Simulation summary

Pd3Rh [Pm-3m]
functional: DFT (PBE)
Poisson's ratio (Hill average): 0.341
longitudinal speed of sound in a polycrystal: 4.869 km/s
transverse speed of sound in a polycrystal: 2.391 km/s
elastic Debye temperature: 324.0 K

Sn4S2TeSe [Pm, no. 6], at a pressure of 3 GPa
functional: DFT (PBEsol)
lattice constant a: 4.347 Å
lattice constant b: 4.074 Å
lattice constant c: 11.13 Å
density: 6.283 g/cm³
mean distance to the nearest neighbour: 2.670 Å
shortest distance from Se to its first shell of neighbours: 2.756 Å

GaAl2Sb3 [P3m1]
functional: MACE-MPA-0 (machine-learned potential)
lowest optical phonon at the zone centre (negative if imaginary): 45.90 cm⁻¹

WMoGeSi3 [Amm2, no. 38], uniaxially strained by -0.75% along [010]
functional: DFT (PBE)
volume: 14.0 Å³ per atom